Within optB86b-vdW, Mo4NiGaS8 in F-43m (on the lattice of Cr4NiGaS8) is found to have a mean density of states in a window of roughly ±0.4 eV centred on EF of 0.456 states/eV per atom.